monoclinic HfO2, W_Hf-Si_Hf, charge 0, spin 1, about C1 symmetry, nucleus: Hf with 7 O at 2.03 to 2.30 Å, 3.32 Å from the atom with the most spin by HSE06 => N↑ − N↓ in the atom's Voronoi cell 0.004 electrons, net s-electron spin within the atom's projector augmented-wave sphere 0.001 electrons, integrated d spin density inside the atomic PAW sphere 0.003 electrons
beta-SiC, Cu_Si, 3C polytype, charge -1, spin 1, about C3v symmetry, nucleus: C with 3 Si at 1.82 Å and 1 Cu at 1.99 Å, 1.99 Å from the atom with the most spin by r2SCAN on HSE06 geometries => N↑ − N↓ in the atom's Voronoi cell 0.040 electrons